Simulation summary

HSE06 predicts that Se substituting for Cu in rhombohedral β-CuCNS (1 in every 16 substituted) has a substitution energy E_sub of 3.30 eV.

r2SCAN predicts that vanadium substituting for Ta in tetragonal MnMoTa2 (space group P4/mmm, no. 123) (1 in every 16 substituted) has a substitution energy E_sub of 0.36 eV.